First-principles data

| formula | case | theory | remark | result |
|---|---|---|---|---|
| free-standing (001) slab of polar orthorhombic (Pca21) ZrO2 with 4 cation layers | c-axis polarization, 27 Å² cell, 2 H2O added to each surface, 1 H⁺ relocated from the positively poled to the negatively poled surface | r2SCAN+rVV10 | not checked against measurements | mean bond length of O bound to 3 cations (at the polarization's negative face) 2.11 Å; mean Bader charge of O bound to 3 cations (at the polarization's negative face) -1.32 e; mean bond length of O bound to 4 cations (at the polarization's negative face) 2.20 Å; mean Bader charge of O bound to 4 cations (at the polarization's negative face) -1.35 e; mean bond length of OH bound to 1 cation (at the polarization's negative face) 2.16 Å; mean Bader charge of OH bound to 1 cation (at the polarization's negative face) -0.70 e |
| free-standing (-111) slab of monoclinic (P21/c) HfO2 with 5 cation layers | after adsorption of 5 H2O per 44 Å² on each of the two surfaces | r2SCAN+rVV10 | not checked against measurements | mean bond length of O bound to 3 cations (at the surface) 2.12 Å; mean Bader charge of O bound to 3 cations (at the surface) -1.32 e; mean bond length of O bound to 4 cations (at the surface) 2.18 Å; mean Bader charge of O bound to 4 cations (at the surface) -1.35 e; mean bond length of OH bound to 1 cation (at the surface) 2.12 Å; mean Bader charge of OH bound to 1 cation (at the surface) -0.69 e |
| free-standing (011) slab of polar orthorhombic (Pca21) Hf0.5Zr0.5O2 with 6 cation layers | polar axis along c, alternating Hf and Zr planes, 3 H2O adsorbed on each surface and 1 H⁺ transferred from the positive to the negative surface per 37 Å² cell | r2SCAN+rVV10 | not checked against measurements | mean bond length of O bound to 3 cations (at the polarization's negative face) 2.11 Å; mean Bader charge of O bound to 3 cations (at the polarization's negative face) -1.31 e; mean bond length of OH bound to 1 cation (at the polarization's negative face) 2.07 Å; mean Bader charge of OH bound to 1 cation (at the polarization's negative face) -0.67 e; mean bond length of OH bound to 2 cations (at the polarization's negative face) 2.21 Å; mean Bader charge of OH bound to 2 cations (at the polarization's negative face) -0.71 e |